Computed values

Within HSE06, Au1 Pt2 Zn3 (P4/mmm) (at a pressure of 4.5 GPa) is found to have an average volume per atom of 14.5 Å³/atom.

Zr3NbAg2 (P4/mmm) (on the lattice of Zr3NbPd2) was studied in PBEsol, where its mean nearest-neighbour distance equals 2.878 Å and its mean distance d_avg of the 14 nearest atoms from the Ag site equals 3.089 Å.

Within PBEsol+DMFT, Cr1 Nb1 O6 Sr2 (C2/m) (+2% uniaxial deformation along [010]) (remark: not the ground state) is found to have a maximum long-time d-shell magnetic moment in the paramagnetic phase of 2.885 μ_B and a maximum equal-time d-shell moment of 3.043 μ_B.

Ti2GaP (Cmcm) was studied in PBEsol (remark: without LO-TO splitting), where its highest-frequency Γ mode without LO–TO splitting equals 438 cm-1.